First-principles data

We ran RPBE//rev-vdW-DF2 on the reaction Mo((CH3)3CN)2(N(CH3)2)2* → Mo((CH3)3CN)(N(CH3)2)2* + (CH3)3CN* on Mo(110) precovered with 9.1 O per nm² (1.75 nm² cell) (remark: the layer rearranges into a higher form than its reference, and a lower one may exist; the reactant is unbound in this method, so this means little) and found that its transition-state energy relative to the adsorbed reactant is 0.29 eV.
When BaTaSe$_3$ in P6$_3$/mmc, No. 194 (r2SCAN structure) is calculated with PBEsol + Boltzmann transport with a constant mean free path (remark: the same calculation in r2SCAN missed its lab check; without dispersion, so weakly bound layers or chains may lie too far apart; so anisotropic that a polycrystal's value can lie far from the mean), the low-field ordinary Hall constant at 295 K for a field applied along the a direction (positive if hole-like) is -7.74 ×10⁻¹⁰ m³/C, the R$_H$ (ordinary, B → 0, B ∥ c, T = 295 K, negative if electron-like) is -32.5 ×10⁻¹⁰ m³/C and the orientationally averaged weak-field ordinary Hall coefficient at 295 K is -16.0 ×10⁻¹⁰ m³/C.
When the reactant complex of the gas-phase ligand exchange SiH3N(CH3)2 + AlH(CH3)2 → SiH4 + Al(N(CH3)2)(CH3)2 (singlet) is calculated with PW6B95-D3(BJ)//ωB97X-D3(BJ) (remark: not checked against measurements), the enthalpy relative to the separated reactants at 298 K is -98.2 kJ mol⁻¹.
We ran scalar-relativistic ωB97M-V on an isolated system of one neutral tin atom and one neutral lead atom (lowest electronic state found, classical scattering by the repulsive part of the potential, by centre-of-mass energy) (remark: not checked against measurements) and found that its momentum-transport cross section for collisions at 100 eV is 5.88 Å², its momentum-transport cross section for collisions at 300 eV is 3.93 Å², its momentum-transport cross section for collisions at 1000 eV is 2.30 Å² and its momentum-transport cross section for collisions at 3000 eV is 1.28 Å².
We ran RPBE on r2SCAN geometries on vacancy-assisted Ni migration in WSi$_2$ (tungsten disilicide) in I4/mmm, No. 139 (on W's site, paired with a vacancy of W, rich limits set by the pure elements or spontaneous vacancies, ignoring other compounds) (remark: the same calculation in r2SCAN missed its lab check; may not be converged with the cell's size; an upper bound; diffusion in real samples may be far faster) and found that its E$_a$ for diffusion, equilibrium c$_v$, W-rich is 8.88 eV and its E$_a$ for diffusion, equilibrium c$_v$, Si-rich is 7.97 eV.
We ran ωB97M-V//ωB97X-D3(BJ) on gaseous SeCl2 (name: selenium dichloride) and found that its contribution of selenium 4p atomic orbitals to the molecular orbital that loses an electron on vertical ionization is 70 %, its contribution of chlorine 3p atomic orbitals to the molecular orbital that loses an electron on vertical ionization is 29 % and its r$_{rms}$ (ionized orbital, vertical ionization) is 1.7 Å.
When the dissociation of adsorbed RuH$_2$(PF$_3$) into adsorbed RuH(PF$_3$) and H on Ru(0001) is calculated with harmonic transition-state theory on r2SCAN+rVV10//rev-vdW-DF2 (remark: the same calculation in rev-vdW-DF2 missed its lab check on barriers; the barrier may be too low, as DFT didn't follow the whole path), the lg(k$_{fwd}$/s⁻¹) at 200 °C is 12.0, the lg(k$_{fwd}$/s⁻¹) at 300 °C is 12.2 and the lg(k$_{fwd}$/s⁻¹) at 400 °C is 12.3.
We ran rev-vdW-DF2 on CO$_2$ surface species on a RuAl(100) slab with aluminum termination and found that its ZPE change on adsorption is 0.01 eV, its net Bader charge of the adsorbate is -1.68 e, its ΔΦ (after minus before adsorption) at one adsorbate per 1.07 nm² is 0.60 eV and its top harmonic vibrational frequency of the adsorbed species is 1299 cm⁻¹.
When a t-Hf$_{0.5}$Zr$_{0.5}$O$_2$ (101) slab in vacuum (P42/nmc, 5 cation layers) (indexed on a 3.6 × 3.6 × 5.2 Å cell, Hf and Zr in alternate planes, with 1 × (O replaced by 2 F) on each face per 45 Å² cell) is calculated with r2SCAN+rVV10 (remark: not checked against measurements), the ⟨M–O⟩ bond length of 4-coordinated O at the lower-vacuum-level termination is 2.21 Å and the avg. O Bader charge (bound to 4 cations, lower-E$_{vac}$ face) is -1.34 e.
When the initial uptake of MoO2Cl2 after the inhibitor (dimethylamino)trimethylsilane (100 Pa; a full layer wherever it stays) on bare Mo(110) versus AlN(0001), with NH$_2$ on three in four of the top Al atoms and NH$_3$ on the rest (precursor at 10 Pa) is calculated with transition-state theory on rev-vdW-DF2//r2SCAN+rVV10 (no better than guessing on published processes) (remark: this method missed its lab check on sticking probabilities; first steps on ideal surfaces, not a film's selectivity; the limits are for a further step that takes 1 s or no time; this approach missed its lab check on selectivity; uptake on AlN is rough; uptake on Mo(110) may be too high), the minimum log10 ratio of the uptake rate on Mo(110) to that on AlN at 250 °C is 3.9, the minimum log10 ratio of the uptake rate on Mo(110) to that on AlN at 400 °C is 4.4, the minimum log10 ratio of the uptake rate on Mo(110) to that on AlN at 550 °C is 4.6, the upper end of the range of log10(rate on Mo(110) / rate on AlN) for uptake at 250 °C is 7.1, the upper end of the range of log10(rate on Mo(110) / rate on AlN) for uptake at 400 °C is 6.8 and the upper end of the range of log10(rate on Mo(110) / rate on AlN) for uptake at 550 °C is 6.6.
When gaseous Ta(O)H2 (name: dihydridooxotantalum) is calculated with ωB97X-D3(BJ), the energy of zero-point vibrations is 0.405 eV.
When a C self-interstitial in 4H-silicon carbide in P6$_3$mc, No. 186 (in its lowest form at each charge) is calculated with DFT-HSE06 (remark: not checked against measurements), the relaxation volume of the defect with charge +1, electron chemical potential at the VBM is 11.7 Å3, the defect relaxation volume in charge state +1 at E$_F$ = E$_{CBM}$ is 12.1 Å3, the strain derivative of the defect formation energy, dE_f/dε, for biaxial tension in the (001) plane, q = +1, E$_F$ at the VBM is -352 meV/%, the strain derivative of the defect formation energy for uniaxial stress along [100] (tensile strain positive), charge state +1, E$_F$ at the VBM, minimum over defect orientations is -215 meV/% and the upper limit over orientations of the formation energy vs. tensile strain slope, uniaxial stress along [100], charge +1, Fermi energy at the valence band edge is -73 meV/%.